Simulation summary

Pca2_1 Hf$_{0.5}$Zr$_{0.5}$O$_{2}$:Sn with 6.25% Sn on the cation sublattice and 3.12% uncompensated O vacancies on the O sublattice, fully relaxed Hf$_{15}$Zr$_{15}$Sn$_{2}$O$_{62}$ supercell, one special quasi-random structure / r2SCAN+rVV10 / crystal density: 8.139 g cm⁻³ / effective infrared-active mode frequency: 301 cm^-1
solid Os(C6H8)(C6H6) (C6H8 has SMILES C1=CCCC=C1), molecular crystal, space group P212121, 4 formula units per primitive cell, hypothetical packing copied from the Ru analogue / rev-vdW-DF2 / ρ$_{calc}$: 2.506 g cm⁻³ / smallest of the lattice parameters a, b and c: 5.883 angstrom / median(a, b, c): 7.939 angstrom / lattice constant along the longest cell axis: 19.773 angstrom
monoclinic (P21/c) HfO2 with Si on 6.25% of the cation sites, clamped to the polar phase's (001) plane at +1% biaxial strain, in its own lowest orientation, one quasi-random Hf30Si2O64 cell / r2SCAN+rVV10 / crystal density: 9.852 g cm⁻³ / effective infrared-active mode frequency: 345 cm^-1
wurtzite Al0.75Sc0.25N with Ga on 16.7% of the cation sites, (0001) film at +1% biaxial strain, one quasi-random Al28Sc12Ga8N48 cell / r2SCAN+rVV10 / crystal density: 3.796 g cm⁻³ / ω$_{eff}$,⊥ of the polar phonons (⊥ c): 595 cm^-1 / effective frequency of polar phonons polarised along c: 493 cm^-1